{"formula": "Ba₃Zr₂TaO₉", "sg": "P-3m1, trigonal", "case": "point defect Hf(Zr), 1 in 4", "xc": "r²SCAN+SOC", "density of states within about 0.4 eV of the Fermi level [states/eV per atom]": 0.187}
{"formula": "CrPd₅Te", "sg": "P4/mmm, tetragonal", "case": "neutral point defect V(Te), 28-atom cell", "xc": "DFT (PBEsol)", "remark": "not the ground state", "density of states within about 0.4 eV of the Fermi level [states/eV per atom]": 0.900, "spin polarisation near the Fermi level [%]": 57.11, "net spin moment of the cell [μB]": 12.12, "largest spin moment on one atom [μB]": 3.008}
{"formula": "Ti₅Ir₃", "sg": "P4/mmm, tetragonal", "case": "point defect Co(Ir) (site 2 of 2), 1 in 12", "xc": "DFT (r2SCAN)", "density of states within about 0.4 eV of the Fermi level [states/eV per atom]": 0.583, "spin polarisation near the Fermi level [%]": 7.98, "net spin moment of the cell [μB]": 1.956, "largest spin moment on one atom [μB]": 1.695}
{"formula": "Cu₂NiIn", "sg": "Cmcm, orthorhombic", "xc": "DFT (r2SCAN)", "density of states within about 0.4 eV of the Fermi level [states/eV per atom]": 0.417, "energy of mixing from Cu3In and Ni3In in the P63/mmc structure [meV/atom]": -15.21}